- the gas-phase oxidative addition CuI + SiH2Cl2 → CuH(SiHCl2)I: r2SCAN-D4 on a saddle from the learned potential OrbMol-v2 (remark: not checked against measurements; DFT didn't confirm this saddle) transition-state electronic energy relative to the separated reactants (triplet path) 188.4 kJ/mol
- perovskite SrTiO₃ with 1 Ti replaced by Hf in a supercell of 4 formula units, single-domain (001) film strained to match LaNiO₃, space group P4, pseudocubic frame with a ≤ b, at 0 K and constant strain: LDA (remark: the same calculation in r2SCAN+rVV10 missed its lab check; for one orientation of the dopants; the cell is polar, so this may be a frozen ferroelectric's response; omits the quantum motion that keeps real SrTiO3 non-polar) ⟨εs⟩ 45.5, out-of-plane static dielectric constant 39.6, static dielectric tensor component εaa 48.5, b-axis static dielectric constant 48.5, static dielectric constant along c 39.6
- O at an interstitial site in amorphous In-Ga-Zn oxide (In:Ga:Zn = 1:3:6 at. ratio), at a site where it rests at charge 0 as a peroxide ion, with O bonded to Ga at 1.92 Å, Zn at 2.13 Å, Zn at 2.19 Å, and O bonded to Zn at 2.08 Å, Ga at 2.08 Å: DD-PBE0 (remark: a learned potential made the glass; not checked against measurements, and a related check on crystals missed; a single hole may be bound too weakly; one site in one model; includes a lasting rearrangement of the glass; a lower form of another sort isn't counted) effective U parameter (correlation energy) -0.99 eV
- NiO* → Ni* + O* on Ni(111): r2SCAN+rVV10//rev-vdW-DF2 (remark: this method puts whole depositions too far uphill) ΔrE for separately adsorbed species -0.05 eV
- diffusion of the interstitial C along the Σ5 (310)[001] symmetric tilt grain boundary in CsCl-type RuAl: r²SCAN (remark: not checked against measurements) ΔE_seg (reference: same defect in bulk RuAl, negative = segregation favored) -0.81 eV
- the aqueous conversion of [Cu(C2H4NO2)(H2O)4]⁺ (octahedral, doublet, ligand bound by 1 amine N and 1 carboxyl O) to [Cu(C2H4NO2)(H2O)2]⁺ (square planar, doublet, ligand bound by 1 amine N and 1 carboxyl O), balanced by liquid water; ligand, in any protonation state: glycinate: LC-ωPBE-D3(BJ)/SMD//B3LYP-D4 with no outer waters (remark: not checked against measurements) Gibbs energy change under standard-state conditions at 25 °C -3.8 kJ mol⁻¹
- rearranged form of hydroxylated hexagonal La2O3(0001), with OH, after replacing 5.0 OH per nm² by Br, removal of one surface atom as LaBr3(g), 1.20 nm² cell: r2SCAN+rVV10 (remark: not checked against measurements; a rebuilt layer, which a real surface needn't reach; an upper bound) E_rem, lowest value among the sites found, any ligands sourced from the surface 6.08 eV
- bare CoSi2(111), ending in a Si-Co-Si trilayer, C atom (bonded to 3 H and C; one of 2 alike) of intact adsorbed HNEt2, coverage 0.91 per nm²: r2SCAN on r2SCAN+rVV10 geometries Bader charge on C in the ground state 0.03 e, initial-state ΔBE(C 1s) range across like atoms (max − min) 0.19 eV